Mg₄Pd₂Sr [P4₂/mnm] was studied in r2SCAN meta-GGA, where its magnetic moment per atom equals 0.0 μB per atom.
GeSi₇ [P4̄3m] was studied in HSE06 hybrid DFT, where its magnetic moment per atom equals 0.0 μB per atom.
Within r2SCAN meta-GGA, InLa₇Nb₂₄O₇₂ [P1] is found to have a magnetic moment per atom of 0.0 μB per atom.
double perovskite CaMoO₆Sr₂ was studied in HSE06 hybrid DFT, where its magnetic moment per atom equals 0.0 μB per atom.
AlGd₃O [Pm3̄m] was studied in r2SCAN meta-GGA, where its magnetic moment per atom equals 0.0 μB per atom.
Within r2SCAN meta-GGA, Hf2CP [P63/mmc] is found to have a magnetic moment per atom of 0.0 μB per atom.
Within r2SCAN meta-GGA, Ag₃Ca₃In₈ [Immm] is found to have a magnetic moment per atom of 0.0 μB per atom.
Within r2SCAN meta-GGA, Ge₇Ir₅ [I4mm] is found to have a magnetic moment per atom of 0.0 μB per atom.
Within r2SCAN meta-GGA, Os₄Zr₁₁ [Fm3̄m] (remark: the magnetic order is undecided) is found to have a magnetic moment per atom of 0.0 μB per atom.
Within r²SCAN+rVV10, Al₂AsP [P4̄m2] is found to have a magnetic moment per atom of 0.0 μB per atom.
Within HSE06 hybrid DFT, BaCa₂MgO₈Si₂ [P3̄] is found to have a magnetic moment per atom of 0.0 μB per atom.
Within r2SCAN meta-GGA, CuSY₂ [Cmcm] is found to have a magnetic moment per atom of 0.0 μB per atom.
Within r2SCAN meta-GGA, As₃₂Be₁₅CrSi₁₆ [I4̄] is found to have a magnetic moment per atom of 0.1 μB per atom.
Within r²SCANh, hexagonal magnesium boron nitride is found to have a magnetic moment per atom of 0.0 μB per atom.
Within HSE06 hybrid DFT, chalcopyrite As₂BeSi is found to have a magnetic moment per atom of 0.0 μB per atom.
GeTe₃Zr [Pnma] was studied in r²SCAN+rVV10, where its magnetic moment per atom equals 0.0 μB per atom.
Within HSE06+D3, MgIn₂Te₄ (magnesium indium telluride) [I4̄] is found to have a magnetic moment per atom of 0.0 μB per atom.
O₄₈Pb₁₆WZr₁₅ [P1] was studied in r2SCAN meta-GGA, where its magnetic moment per atom equals 0.0 μB per atom.
Within r²SCAN+rVV10, As₃Bi₄Se [Pm] is found to have a magnetic moment per atom of 0.0 μB per atom.
Within r2SCAN meta-GGA, F₆MgPd [R3̄] is found to have a magnetic moment per atom of 0.0 μB per atom.
Cs₄Fe₂O₅ [C2/c] was studied in r²SCAN+U, where its magnetic moment per atom equals 0.0 μB per atom.
DyGaPd [Pnma] was studied in r2SCAN meta-GGA (remark: 4f moments left out), where its magnetic moment per atom equals 0.0 μB per atom.
CdGeTe₄Tl₂ [I4̄2m] was studied in HSEsol, where its magnetic moment per atom equals 0.0 μB per atom.
Within HSE06 hybrid DFT, Ca₂MoO₆Ta [P2₁/c] is found to have a magnetic moment per atom of 0.0 μB per atom.